ordered In0.5Al0.5P [P-4m2, tetragonal], Cd atom occupying an Al lattice site, 1-in-8 replacement | PBE+D3(BJ) (remark: doubtful: it includes the strain energy of another functional's geometry) | substitutional energy: 1.92 eV
Mo2 Nb1 Ti1 [Imm2, orthorhombic] | DFT-PBEsol | DOS within ~0.2 eV of EF: 0.843 states/eV per atom
Be2Br3Cl [Cm] | r2SCAN+rVV10 | hole conductivity effective mass (directional harmonic mean): 3.204 m_e
Ge1 Sb2 Se1 Te3 [R3m, rhombohedral] | DFT-HSE06 | theoretical bandgap energy: 0.42 eV
C1 In2 S1 [P3m1, trigonal], (11-20) slab, film 5.7 angstroms in thickness | rSCAN (remark: doubtful: it includes the strain energy of another functional's geometry) | surface energy: 0.94 J m⁻²
awaruite (Ni3Fe), (1 1 1) slab, film 6.1 angstroms in thickness | vdW-DF-C09 (remark: doubtful: it includes the strain energy of another functional's geometry) | surface energy: 2.83 J m⁻²
Mo1 S4 Ta1 [P-6m2, hexagonal], Sb atom occupying a Mo lattice site, 1-in-4 replacement | LAK (remark: doubtful: it includes the strain energy of another functional's geometry) | substitutional energy: 4.74 eV
Ga1 Sb1 [I-4m2, tetragonal], (1 0 0) slab, film 8.3 angstroms in thickness | PET-OMat-S (machine-learned potential) | surface energy: 0.29 J m⁻²
Al1 Cl3 [C2/m, monoclinic] | PBE+D3(BJ) | theoretical bandgap energy: 5.07 eV
La1 Rb1 S2 [R-3m, rhombohedral], Lu atom occupying a La lattice site, 1-in-7 replacement | AM05 (remark: doubtful: it includes the strain energy of another functional's geometry) | substitutional energy: 0.47 eV
L12 AuTi3, (1 1 1) slab, film 7.0 angstroms in thickness | DFT-PBEsol | mean distance to the closest neighbouring atom: 2.804 Å | film thickness (nucleus to nucleus): 4.613 Å | shortest interatomic contact: 2.799 Å
Ta3NbO10 [Amm2], As substituting for O (site 3 of 6), 1 in 20 | SevenNet-0 (machine-learned potential) | substitutional energy: 5.04 eV